Computed values

## pristine Ir(111), surface Ir atom (bonded to 9 Ir, and to O of the adsorbate; level with the adsorbate-free surface's top heavy atom; one of 2 alike) beside intact adsorbed CF3COOH, coverage 0.98 per nm²
PBEsol ΔSCF on r²SCAN+rVV10 geometries results
remark: its lab check passed, but had no case like this
BE(Ir 4f7/2) relative to the Fermi edge with single-line experimental calibration: 60.65 eV
Ir 4f7/2 binding energy shift relative to the substrate peak: -0.16 eV